## Ge- or Si-site As at the SiO₂-on-Si₀.₇₅Ge₀.₂₅(001) interface, 0.83×10¹⁴ per cm²
r²SCAN results
remark: a nearly equal site gives another shift; includes band bending; an idealized interface; this method failed its lab check
potential step from the dopant (rise of SiO2's bands against Si0.75Ge0.25's): -0.59 eV

## substitutional P on the Si site at the 4H-SiC(0001)/SiO₂ interface, 1.74×10¹⁴ per cm²
r²SCAN results
remark: includes band bending; an idealized interface; this method failed its lab check
potential step from the dopant (rise of SiO2's bands against SiC's): -0.74 eV

## SiO₂/Si(001):Ga_Si, interface site, abrupt model, 1.69×10¹⁴ per cm²
HSE results
remark: a nearly equal site gives another shift; includes band bending; an idealized interface; this method failed its lab check
potential step from the dopant (rise of SiO2's bands against Si's): 0.26 eV

## In in place of Si at the interface of SiO2 on Si(001), model with a dimer, 1.69×10¹⁴ per cm²
r²SCAN results
remark: a nearly equal site gives another shift; includes band bending; an idealized interface; this method failed its lab check
potential step from the dopant (rise of SiO2's bands against Si's): 0.26 eV

## interfacial B_Si in the graded model of SiO₂ on Si(001), 0.42×10¹⁴ per cm²
r²SCAN results
remark: a nearly equal site gives another shift; includes band bending; an idealized interface; this method failed its lab check
potential step from the dopant (rise of SiO2's bands against Si's): 0.36 eV

## interstitial Na at the SiO₂/Si(110) interface, graded model, 0.8×10¹⁴ per cm²
r²SCAN results
remark: includes band bending; an idealized interface; this method failed its lab check
potential step from the dopant (rise of SiO2's bands against Si's): -1.17 eV

## Na as an interstitial at the interface of SiO2 on Si0.75Ge0.25(001), 1.66×10¹⁴ per cm²
r²SCAN results
remark: includes band bending; a lone dopant may differ; an idealized interface; this method failed its lab check
potential step from the dopant (rise of SiO2's bands against Si0.75Ge0.25's): -2.23 eV

## Sb in place of Si at the interface of SiO2 on Si(001), rough model, 1.69×10¹⁴ per cm²
r²SCAN results
remark: includes band bending; an idealized interface; this method failed its lab check
potential step from the dopant (rise of SiO2's bands against Si's): -0.52 eV

## interstitial H at the SiO₂/Si(111) interface, graded model, 1.95×10¹⁴ per cm²
HSE results
remark: another sort of site lies lower; includes band bending; an idealized interface; this method failed its lab check
potential step from the dopant (rise of SiO2's bands against Si's): -0.53 eV

## As in place of Si at the interface of SiO2 on Si(111), graded model, 1.95×10¹⁴ per cm²
r²SCAN results
remark: a nearly equal site gives another shift; includes band bending; an idealized interface; this method failed its lab check
potential step from the dopant (rise of SiO2's bands against Si's): -0.78 eV

## substitutional Hf on the Si site at the 4H-SiC(0001)/SiO₂ interface, 1.74×10¹⁴ per cm²
r²SCAN results
remark: a nearly equal site gives another shift; includes band bending; an idealized interface; this method failed its lab check
potential step from the dopant (rise of SiO2's bands against SiC's): -0.65 eV

## interstitial chlorine atom at the interface of SiO₂ grown on (001)-oriented Si₀.₇₅Ge₀.₂₅, 1.66×10¹⁴ per cm²
HSE results
remark: another sort of site lies lower; a nearly equal site gives another shift; includes band bending; this method puts another site lower; a lone dopant may differ; an idealized interface; this method failed its lab check
potential step from the dopant (rise of SiO2's bands against Si0.75Ge0.25's): 0.28 eV